Simulation summary

| compound | symmetry | system | theory | remark | result | experimental value |
|---|---|---|---|---|---|---|
| Fm3̄m Cu(111) grown on P3̄m1 TiTe₂(0001) | - | - | r2SCAN+rVV10 | - | work of separation 1.23 J/m2; closest atomic contact across the interface 2.52 Å; contact potential difference (CPD) -0.113 eV | - |
| cubic Fe₁₀AlB₃ | No. 225 | (110) surface | r2SCAN | - | specific surface energy 2.39 J/m2 | - |
| V/Si(110) stack | - | - | r2SCAN with HSE06 band edges | - | n-type SBH 0.450 eV; p-type SBH 0.669 eV | V on Si: Schottky barrier for electrons = 0.55 eV (lightly doped n-type, diode saturation current) |
| Pnma LaYO₃(001) grown on P6₃/mmc LaSeF(101̄0) | - | - | r2SCAN+rVV10 | - | work of separation 1.09 J/m2; closest atomic contact across the interface 2.25 Å; interfacial dipole -0.422 eV | - |
| Fm3̄m Cu(100) grown on R3̄c PrAlO₃(011̄2) | - | - | r2SCAN+rVV10 | - | closest atomic contact across the interface 2.08 Å | - |
| P-3m1 Sb2Te(0001) on Cmcm Ca3VN3(001) | - | - | r2SCAN+rVV10 with HSE06 band edges | this method failed a lab check: a barrier's change between two metals on one substrate | n-type SBH 0.508 eV; p-type SBH 1.40 eV | - |
| AlP0.5625Sb0.4375/GaAs0.75P0.125Sb0.125 on GaAs(001) | - | - | HSE06 with spin–orbit coupling | - | conduction band discontinuity ΔEc (positive if higher in GaAs₀.₇₅P₀.₁₂₅Sb₀.₁₂₅) 0.0973 eV; valence band discontinuity ΔEv (positive if higher in AlP₀.₅₆₂₅Sb₀.₄₃₇₅) -0.146 eV; theoretical energy gap of AlP₀.₅₆₂₅Sb₀.₄₃₇₅ 1.23 eV; theoretical energy gap of GaAs₀.₇₅P₀.₁₂₅Sb₀.₁₂₅ 1.19 eV | - |
| monoclinic Ti₆AlSn | No. 11 | - | r2SCAN | - | maximum local magnetic moment 0.86 μ_B; magnetization 0.00 T; abs(P(EF)) 0.00 % | - |